First-principles data

When LaRhGe in P21/c is calculated with r²SCAN, the theoretical E_gap is 0.00 eV.

We ran r2SCAN+rVV10 on InSnBr3 in R-3, No. 148 and found that its electron density-of-states effective mass is 3.1 mₑ, its conduction band effective density of states Nc at 300 K is 1.4e+20 per cm³, its ΔE to next CB is 0.08 eV, its hole mass is 3.1 mₑ, its hole DOS mass mdh is 3.3 mₑ and its valence band effective density of states Nv at 300 K is 1.5e+20 per cm³.

We ran r2SCAN+rVV10 on Tl3BiPu2Se6 in C2/m, No. 12 and found that its atomic volume is 29.8 A^3/atom.

When C7H7NO6Zn in C2/c, No. 15 is calculated with r2SCAN+rVV10, the rate of change of the band gap with pressure is -170 meV/GPa, the theoretical bandgap volume deformation potential αV is 3.99 eV, the theoretical aV (lowest direct gap) is 4.36 eV and the bulk modulus under hydrostatic loading is 23.4 GPa.

We ran r2SCAN+rVV10 on C14H20CoN10O8 in P-1, No. 2 and found that its mean net atomic charge of Co from Bader analysis is 1.47 e, its mean net atomic charge of C from Bader analysis is 1.00 e, its mean net atomic charge of O from Bader analysis is -1.28 e, its mean net atomic charge of N from Bader analysis is -1.31 e and its mean net atomic charge of H from Bader analysis is 0.40 e.

We ran r2SCAN+rVV10 on K3Ba2PaS6 in C2/m, No. 12 and found that its atomic volume is 30.1 A^3/atom.

We ran r2SCAN+rVV10 on Pd2AuF6 in C2/m, No. 12 and found that its per-atom electron population of the occupied Pd(4d) states is 8.4, its palladium 4d band centre (filled states only, valence band top at zero) is -1.93 eV, its per-atom electron population of the occupied Au(5d) states is 9.2, its gold 5d band centre (filled states only, valence band top at zero) is -3.20 eV, its per-atom electron population of the occupied F(2p) states is 5.6 and its fluorine 2p band centre (filled states only, valence band top at zero) is -5.14 eV.

We ran r2SCAN + SOC on PdC8O2N2H10I2 in P-1, No. 2 and found that its band gap Eg including spin-orbit coupling (r2SCAN) is 2.46 eV.

We ran r²SCAN on Hf5MnSn2 in I4/mcm, No. 140 and found that its ωp is 2.82 eV, its r.m.s. Fermi speed is 3.33 ×10⁵ m/s, its product of resistivity and mean free path is 23.4 ×10⁻¹⁶ Ω m², its lowest Drude plasma frequency is 1.89 eV, its maximum plasma frequency is 4.09 eV and its resistivity–mean free path product along the best axis is 12.0 ×10⁻¹⁶ Ω m².

We ran HSE on NdYCl3 in C2/m, No. 12 (remark: 4f levels left out) and found that its theoretical E_gap is 1.10 eV.

We ran r²SCAN on Hf2Pt2InSb in I-42d, No. 122 and found that its shear modulus G is 68.2 GPa, its Young's modulus is 177 GPa, its lateral contraction ratio ν is 0.30, its mass per unit volume is 12.8 g cm⁻³, its bulk modulus under hydrostatic loading is 149 GPa and its universal anisotropy index A^U is 0.10.

We ran r2SCAN+rVV10 on C3H7MgNO7 in P212121, No. 19 and found that its per-atom electron population of the occupied N(2p) states is 3.6, its nitrogen 2p band centre (filled states only, valence band top at zero) is -7.36 eV, its per-atom electron population of the occupied H(1s) states is 0.6, its hydrogen 1s band centre (filled states only, valence band top at zero) is -5.91 eV, its per-atom electron population of the occupied C(2p) states is 1.9 and its carbon 2p band centre (filled states only, valence band top at zero) is -5.63 eV.

We ran r²SCAN on Ti2CoPdCu2Al2 in P-4m2 and found that its per-atom electron population of the occupied Cu(3d) states is 9.7, its occupied Cu 3d band center relative to the Fermi level is -3.63 eV, its per-atom electron population of the occupied Al(3p) states is 2.8 and its occupied Al 3p band center relative to the Fermi level is -3.34 eV.

We ran r2SCAN+rVV10 on cerium diantimonide in Cmce, No. 64 and found that its per-atom electron population of the occupied Sb(5p) states is 3.4 and its occupied Sb 5p band center relative to the Fermi level is -2.37 eV.

We ran r²SCAN on Ta2NiB2 in P4/mbm, No. 127 and found that its formation energy is -0.68 eV/atom.

When ZnGa3Sn in P21/m, No. 11 is calculated with r²SCAN, the ωp is 6.31 eV, the r.m.s. Fermi speed is 9.31 ×10⁵ m/s, the product of resistivity and mean free path is 12.7 ×10⁻¹⁶ Ω m², the lowest Drude plasma frequency is 5.06 eV, the maximum plasma frequency is 8.06 eV and the resistivity–mean free path product along the best axis is 8.70 ×10⁻¹⁶ Ω m².